DFT results

Compound; Space group; Theory; Transverse speed of sound in a polycrystal [km/s]; Elastic Debye temperature [K]
CuAgAl2Te4; I-4, no. 82; PET-OMAD-S (machine-learned potential); 1.886; 206.4
Ca2La4Sn2CN; I4/mmm, no. 139; HSE12s; 2.993; 329.7
Cs2PuBrCl5; Cm; PET-OMat-S (machine-learned potential); 0.951; 95.77
ordered TaMo1.5W0.5; Cmmm, no. 65; EAM (force field); 2.715; 355.9
NaFe2BiO6; R3; DFT (PBEsol); 2.837; 433.1
FrLiCdTeSe; C2221, no. 20; DFT (PBEsol); 1.401; 148.0
ordered CuAlTe0.5Se0.5S; P1, no. 1; PET-MAD-S 1.6 (machine-learned potential); 2.607; 313.9
ordered Mg0.5Cd0.5Cu2O3; Pmm2, no. 25; MACE-MPA-0 (machine-learned potential); 2.375; 351.8
barium gallate; C2, no. 5; DFT (PBEsol); 2.506; 333.8
ordered Ti2BiSb2.5As0.5; Amm2, no. 38; PET-MAD-S 1.6 (machine-learned potential); 2.118; 251.7
KTlPbI4; Cm, no. 8; AM05; 1.084; 101.7
Ni6Au3ZnCu2; C2/m; PET-OMat-S (machine-learned potential); 2.131; 304.0
CaSn3Te4; Pm-3m, no. 221; PET-OMAD-S (machine-learned potential); 1.898; 199.7
SnPbGe10; Cm, no. 8; MACE-MPA-0 (machine-learned potential); 2.217; 249.9
MgHg2Cd3S3Te3; P31m, no. 157; SevenNet-l3i5 (machine-learned potential); 1.528; 163.2
NaICl; P1; r2SCAN meta-GGA; 1.288; 134.5
K2NaH3F6; C2/m, no. 12; DFT (PBEsol); 1.845; 250.8
BaYAgS3; Cmcm, no. 63; r2SCAN meta-GGA; 2.429; 277.7
Co3NiV2Si6; Fmm2, no. 42; PET-OMat-S (machine-learned potential); 3.645; 514.1
Zn2TiGeO6; R3, no. 146; SevenNet-l3i5 (machine-learned potential); 3.725; 570.7
ordered Ga0.5Al0.5P; P2/m, no. 10; r2SCAN meta-GGA; 4.066; 488.3
SnHfSiGeO7; P1, no. 1; DFT (PBEsol); 3.080; 432.7
gallium orthoniobate; P2/c, no. 13; DFT (PBEsol); 3.641; 553.5
AuAg2; Immm, no. 71; DFT (PBEsol); 1.609; 211.6
Zn3CdAs4O14; P1; DFT (PBEsol); 2.616; 379.5
Ni3Cu2Pt; C2/m; EAM (force field); 2.436; 361.3
In2Al2SbAs3; P-4m2; PBEsol+D3(BJ)-ATM; 2.396; 269.0
SrCaSnO4; Pmc21, no. 26; HISS; 3.526; 489.1
Cs3RbTlBr5; P1, no. 1; DFT (PBEsol); 1.175; 111.6
InGaB2P4; Amm2; DFT (PBEsol); 3.977; 515.6
MoPt2-type CrNi2; Immm; r2SCAN meta-GGA; 3.630; 550.4
Zr3PbO8; C222, no. 21; SevenNet-l3i5 (machine-learned potential); 2.377; 323.3